r²SCAN predicts that Ru2AgGa4 (space group I4/mmm) has a calculated bandgap energy of 0.00 eV. PBEsol gives Ti$_6$WO$_{12}$ (space group R$\bar{3}$, rhombohedral) a volume of 10.2 Å³ per atom. PBEsol predicts that Cd3HgSb4As2P2 (space group Cm) has a v$_L$ (polycrystal) of 2.947 km/s, a transverse acoustic velocity v$_T$ in polycrystalline form of 1.451 km/s and a Debye characteristic temperature from elastic data of 169.2 K. r²SCAN+D3(BJ) predicts that KLiZnSe$_2$ (space group I$\bar{4}$m2, tetragonal) (remark: doubtful: it includes the strain energy of another functional's geometry) has a ΔE$_f$ of -1.25 eV atom⁻¹. LDA gives MgHgS2 (space group R-3m) (-0.5% biaxial strain in the (0001) plane) a total energy per atom referenced to zero strain of 0.364 meV per atom and a ⟨σ$_∥$⟩ (tension positive) of -0.387 GPa. PBEsol gives Zn$_4$SSe$_2$Te (space group I$\bar{4}$2m, tetragonal) ([001] axis strained uniaxially by -2%) (remark: doubtful) an average high-frequency dielectric constant of 7.594 and a zero-frequency electronic refractive index (directional average) of 2.756. r²SCAN predicts that CsLi$_2$Sb (space group Amm2, orthorhombic) has a volume of 33.0 Å³ per atom. HSE06 gives CsSnBr$_3$ (space group I4/mcm, tetragonal) (at the lattice parameters of CsPbBr$_3$) a calculated min. direct gap of 1.290 eV. PBEsol gives TiRe$_2$Mo (space group Fm$\bar{3}$m, cubic) a ρ(300 K) of 13.1 μΩ·cm. PBEsol gives AlHfNbO$_6$ (space group P$\bar{3}$1c, trigonal) a calculated bandgap energy of 2.39 eV. r²SCAN+rVV10+SOC gives IrRhPt$_{10}$ (space group I4/mmm, tetragonal) (ε$_{biax}$ = +1.5% in the (001) plane) a mean density of states in a window of roughly ±0.4 eV centred on E$_F$ of 1.359 states/eV per atom. r²SCAN predicts that CaMg5P4 (space group P-3m1) has a lattice parameter a of 4.187 Å, a c-axis length of 13.49 Å, a mass density of 2.314 g cm⁻³, a mean nearest-neighbour distance of 2.618 Å, a smallest first-neighbour distance of calcium of 2.999 Å and a distance from calcium to the furthest atom in its first coordination sphere of 2.999 Å.